First-principles data

r2SCAN meta-GGA predicts that an O atom (bonded to 1 In, 1 Ga and 2 Zn; 3.20 Å from the defect) at an O vacancy (charge 0; the missing O was bonded to 2 In, 1 Ga and 1 Zn; nearest metals Ga at 1.4 Å, In at 2.0 Å, Zn at 2.5 Å, In at 2.7 Å and Zn at 3.2 Å) in non-crystalline InGaZnO4 (remark: such values missed their lab check; a learned potential made the glass) has a quadrupole coupling C_Q of ¹⁷O of -3.42 MHz and a field-gradient asymmetry η of 0.70.